DFT results

crystal; space group; method; remark; ω_max(Γ) [cm^-1]
YSc₂Ga₂N₅; R3̄m, No. 166; PET-MAD-S 1.6 (machine-learned potential); without LO-TO splitting; 709